First-principles data

Compound & Symmetry & observed & Theory & Calculated band gap [eV] \\
\hline
cubic strontium titanium trioxide & No. 221 & band gap 3.2 eV (cubic perovskite) & AM05 & 1.78 \\